{"formula": "Ag2 Li3 Mg3 Na4 Te8", "sg": "P3m1, trigonal", "case": "(02-21) surface", "xc": "r2SCAN meta-GGA", "surface energy σ [J/m2]": 0.3}